{"compound": "Sn substituting for In, with extra H, close to the interface of amorphous Al₂O₃ with bixbyite-type In₂O₃(001)", "system": "depth into In₂O₃ (bixbyite) from interface 1: 0.9 Å", "method": "r²SCAN", "remark": "one site in one model; a metastable level in HSE06; the passivant doesn't stay bonded at the defect; its depth differs with its charge; the same calculation in HSE06 missed its lab check", "+1/0 transition level above the VBM of bixbyite In₂O₃ [eV]": 0.67}